IrCo₂Pt (#119), +0.5% biaxial strain in the (100) plane
functional: SevenNet-0 (machine-learned potential)
ΔE vs. the undeformed cell: 0.233 meV atom⁻¹
mean in-plane stress σ∥ (positive = tensile): 0.548 GPa

Pb₂FeCoO₆ (#225), at 12 GPa
functional: rSCAN
net spin moment: 0.5 μ_B/atom

BaSnGe3O9 (P-6c2), +2.4% biaxial strain in the (10-10) plane
functional: PBEsol
remark: doubtful
mh* (harmonic average over directions): 3.008 m0

LiZnB2 (P-6m2)
functional: r2SCAN
remark: doubtful: it includes the strain energy of another functional's geometry
E_form: 0.1 eV per atom

LaH2F (P6/mmm), -3% uniaxial strain along [11-20]
functional: WC
ΔE vs. the undeformed cell: 4.899 meV atom⁻¹
tension-positive uniaxial stress: -3.115 GPa

Ga₃P₂As (#44)
functional: HSE06@PBE
calculated lowest direct band-gap energy E_dir: 2.222 eV

InAlP2 (P3m1), -1% biaxial strain in the (11-20) plane
functional: PBEsol
lattice strain perpendicular to the (11-20) planes: 0.776 %

TiGe (#194)
functional: r2SCAN
average DOS within approximately ±0.2 eV of the Fermi level: 0.269 states/eV per atom
mean magnitude of the group velocity on the Fermi surface: 3.386 10⁵ m/s

SnPb₂S₃ (#71), +4.5% biaxial strain in the (001) plane, other dimensions held
functional: PBEsol
remark: without LO-TO splitting
maximum zone-center phonon frequency (no LO-TO splitting): 192 cm⁻¹

ordered CaSe₀.₅Te₀.₅ (#166), -3% biaxial strain in the (10-10) plane, other dimensions held
functional: PBE
calculated lowest direct band-gap energy E_dir: 2.255 eV

Y₂TiAlO₆ (#225)
functional: PBEsol
calculated electronic band gap: 0.0 eV

MoVP₂Br₂ (#187)
functional: LAK
remark: doubtful: it includes the strain energy of another functional's geometry
E_form: -0.1 eV per atom

TiIr2NiSi4 (Pm)
functional: SevenNet-l3i5 (machine-learned potential)
remark: doubtful: it relaxed to a cell whose proportions differ from the given one's by over 8%
lowest ω_opt(Γ) (< 0 if imaginary): 96.28 cm⁻¹

inverse perovskite Sc₃InN, -1.5% biaxial strain in the (001) plane
functional: PBEsol
remark: without LO-TO splitting
maximum zone-center phonon frequency (no LO-TO splitting): 528 cm⁻¹

Ti₂WCN₂ (#44)
functional: LDA
remark: doubtful: it includes the strain energy of another functional's geometry
E_form: -1.3 eV per atom

dipalladium silicide (#58)
functional: PET-MAD-S 1.6 (machine-learned potential)
bulk modulus K: 131 GPa

ordered In₀.₂₅Ga₀.₇₅Sb (#215)
functional: PET-OMAD-S (machine-learned potential)
remark: without LO-TO splitting
maximum zone-center phonon frequency (no LO-TO splitting): 207 cm⁻¹

Al₃P₂As (#21), +2.4% biaxial strain in the (001) plane
functional: PBE+D3
cell volume per atom: 22 Å³ per atom

WTiS4 (Imma), at 10 GPa
functional: PBEsol
cell volume per atom: 16 Å³ per atom

TiNiSi₄ (#166)
functional: PBEsol
E_form: -0.4 eV per atom

ordered W₀.₅Mo₀.₅Co₃ (#187), +1.6% biaxial strain in the (11-20) plane, other dimensions held
functional: PBE
mean NN distance: 2.510 Å
min. Co–1NN distance: 2.481 Å
d_max from Co to its first coordination shell: 2.658 Å

CoCu (#227)
functional: MEAM (force field)
modulus of rigidity (Hill average): 67.76 GPa
Young's modulus E in the Hill approximation: 182.3 GPa
highest zone-center phonon frequency of the computed cell: 242.6 cm⁻¹
energy per atom referenced to the R-3m atomic arrangement: 3.262 meV atom⁻¹
ν (Hill average): 0.345
longitudinal sound velocity vl (polycrystalline): 5.717 km s⁻¹

NiAg (#166)
functional: PBEsol
cell volume per atom: 14 Å³ per atom

ordered GaSe₀.₅S₀.₅, two-dimensional crystal
functional: r2SCAN
remark: doubtful
E_vac − E_CBM: 3.6 eV

La₂Ag₄PbGa (#166)
functional: LDA
density: 9.513 g/cc
mean NN distance: 2.902 Å
lattice parameter along the a axis: 4.975 Å
unit-cell parameter c: 24.10 Å
mean Pb-site bond distance (CN = 8): 3.130 Å

Li2Si2O5 (Ccc2), +1% biaxial strain in the (001) plane
functional: GLLB-SC
remark: doubtful
mh* (harmonic average over directions): 5.313 m0

Sc₂PbSnO₆ (#148)
functional: LAK
remark: doubtful
conduction-band effective mass: 1.36 m0

KAgTe (#129), +0.5% uniaxial strain along [100]
functional: PET-MAD-S 1.6+D3(BJ) (machine-learned potential)
ΔE vs. the undeformed cell: 0.086 meV atom⁻¹
tension-positive uniaxial stress: 0.197 GPa

bcc indium metal
functional: r2SCAN
average DOS within approximately ±0.2 eV of the Fermi level: 0.443 states/eV per atom
mean magnitude of the group velocity on the Fermi surface: 15.98 10⁵ m/s
C11: 37.16 GPa
C12: 43.09 GPa
C44: 7.49 GPa

BaMgTe4 (P21/c)
functional: PBEsol
modulus of rigidity (Hill average): 10.78 GPa
Young's modulus E in the Hill approximation: 28.98 GPa

Sn₂Ge₃SiN₈ (#5)
functional: MACE-MPA-0+D3(BJ) (machine-learned potential)
cell volume per atom: 12 Å³ per atom

alpha-copper indium selenide, +4.5% uniaxial strain along [110]
functional: PBE
strain averaged over the two transverse directions: -1.401 %